r²SCAN predicts that chalcopyrite AgGaS2 (I-42d) has a calculated band gap of 1.57 eV. As measured, it has a band gap of 2.7 eV (300 K, thermal gap). r2SCAN with HSE06 band edges gives a Li_{Mg} center in magnesium aluminium oxide spinel (Fd-3m, cubic) (remark: further charges may be stable) a unpaired electrons (charge 0) of 1 and a unpaired electrons (charge -1) of 0.00. r2SCAN+rVV10 with HSE06 band edges predicts that a F_{O} center in ZnC6H2O4N2·2H2O (P-1, triclinic) (Wyckoff position 2i (0.44, 0.29, 0.13), chemical potentials set by the decomposition products) (remark: further charges may be stable) has a formation energy with Fermi level at valence band top (charge +1) of -1.97 eV. HSE predicts that a S_{i} center in AgNiSbS3 (P212121, orthorhombic) (remark: further charges may be stable) has a transition level above valence band (0/-2) of 1.61 eV and a transition level below conduction band (0/-2) of 0.11 eV. r2SCAN with HSE06 band edges predicts that a Cl_{O} center in K2NiF4-type calcium orthosilicate (Wyckoff site 4e at 0, 0, 0.16, growth conditions giving the lowest defect formation energy) has a formation energy with Fermi level in mid gap of 2.33 eV. r²SCAN predicts that the (111) surface plane of quaternary Heusler CrFeCoGa (terminated by Ga over Co) has a work function of 4.45 eV. r²SCAN gives the (112) surface of YNi2B2C (I4/mmm) (ending in B over YNi2C) a surface energy of 1.67 J/m2. r2SCAN with HSE06 band edges gives a V_{Y} center in yttrium orthoscandate (P63cm, hexagonal) (Wyckoff position 4b at (1/3, 2/3, 0.04)) a transition level above valence band (+3/+2) of 0.30 eV, a transition level below conduction band (+3/+2) of 4.57 eV, a transition level above valence band (+2/+1) of 0.77 eV, a transition level below conduction band (+2/+1) of 4.11 eV, a transition level above valence band (-2/-3) of 1.76 eV and a transition level below conduction band (-2/-3) of 3.12 eV. r²SCAN predicts that the (210) surface plane of La-Ir-Sn compound La5Ir4Sn10 (P4/mbm, tetragonal) (terminated by Sn (out of LaSn) over LaIrSn (out of LaIr2Sn2) and LaSn) has a work function of 3.70 eV. r2SCAN with HSE06 band edges predicts that a Zr_{La} center in lanthanum beryllium aluminum sulfide La3BeAlS7 (P63, hexagonal) has a transition level above valence band (+1/0) of 2.14 eV, a transition level below conduction band (+1/0) of 0.86 eV, a transition level above valence band (0/-1) of 2.77 eV and a transition level below conduction band (0/-1) of 0.24 eV. r²SCAN predicts that the (100) surface of Zr2Sn (Pnma) (ending in Zr over Zr and Sn) has a tensile surface stress averaged over directions of 0.7 N/m. r²SCAN gives the (010) surface plane of Eu2SiN3 (Cmce, orthorhombic) (terminated by Eu over N) a tensile surface stress averaged over directions of 2.3 N/m. r2SCAN with HSE06 band edges predicts that a F_{O} center in Ge(SeO3)2 (P21/c, monoclinic) (Wyckoff position 4e at (0.29, 0.71, 0.59)) has an emission width at 300 K (electron capture at charge +1) of 0.88 eV. r²SCAN predicts that the Zr_{Al}–V_{N} pair in wurtzite aluminium nitride has a binding energy (positive if they attract) (Zr_Al(+1) + v_N(+2) → Zr_Al–v_N(+3)) of -0.60 eV, a binding energy (positive if they attract) (Zr_Al(+1) + v_N(+1) → Zr_Al–v_N(+2)) of -0.22 eV, a binding energy (positive if they attract) (Zr_Al(+1) + v_N(0) → Zr_Al–v_N(+1)) of 1.29 eV, a binding energy (positive if they attract) (Zr_Al(0) + v_N(0) → Zr_Al–v_N(0)) of 2.67 eV, a binding energy (positive if they attract) (Zr_Al(0) + v_N(-1) → Zr_Al–v_N(-1)) of 3.26 eV and a binding energy (positive if they attract) (Zr_Al(-1) + v_N(-1) → Zr_Al–v_N(-2)) of 3.58 eV. r²SCAN gives the (110) surface plane of yttrium iron boride Y4Fe3B6 (C2/m, monoclinic) (terminated by half a plane of B over Y, Y, 2 B and Fe) a work function of 2.60 eV. r2SCAN with HSE06 band edges predicts that a S_{As} center in zinc diarsenide (P43212, tetragonal) (8b site (0.0, 0.98, 0.87), under growth conditions most favorable to the defect) has a formation energy with Fermi level at valence band top (charge +1) of 0.75 eV, a formation energy with Fermi level at valence band top (charge 0) of 1.83 eV and a formation energy with Fermi level at valence band top (charge -1) of 3.19 eV. r²SCAN gives the (001) surface plane of niobium vanadium boride NbV2B4 (Immm, orthorhombic) (terminated by V over B) a tensile surface stress averaged over directions of 2.0 N/m. r2SCAN+rVV10 gives PdGe2Te4 (R-3m, rhombohedral) a formation energy of -0.18 eV/atom. r2SCAN with HSE06 band edges predicts that a V_{Mg} center in magnesium zinc oxide Mg2ZnO3 (P-3m1, trigonal) has a zero phonon line (electron capture at charge -1) of 3.68 eV, a relaxation energy (electron capture at charge -1) of 1.21 eV, a mean phonon energy (electron capture at charge -1) of 64 meV, a lower bound on the Huang Rhys factor (electron capture at charge -1) of 19.0, a classical barrier to nonradiative capture (electron capture at charge -1) of 1.26 eV and an emission peak if radiative (electron capture at charge -1) of 2.47 eV. r²SCAN predicts that a neutral V_{O} center in La2Fe2O3S2 (I4/mmm, tetragonal) (under O-rich growth conditions, 2a site at x = 0, y = 0, z = 0) has a formation energy of 4.22 eV. r2SCAN with HSE06 band edges gives an O_{i} center in perovskite calcium metastannate an emission width at 300 K (electron capture at charge +1) of 0.63 eV. r²SCAN predicts that the (10-1) surface plane of double perovskite LiLa2SbO6 (terminated by O over O and O, from the bulk band edges) has an ionization potential of 6.48 eV. r2SCAN+rVV10 with HSE06 band edges predicts that a Li_{Hg} center in ordered Hg0.5Cd0.5S (Pna21, orthorhombic) (growth conditions most conducive to defect formation) (remark: further charges may be stable) has a formation energy with Fermi level in mid gap of 0.34 eV. r²SCAN predicts that the (111) surface plane of Tb-Cu-In compound TbCu4In (F-43m, cubic) (terminated by In over Cu and, on the other side, terminated by 3 Cu over Tb) has a mean surface energy of 1.62 J/m² and a mean tensile surface stress averaged over directions of 1.2 N/m.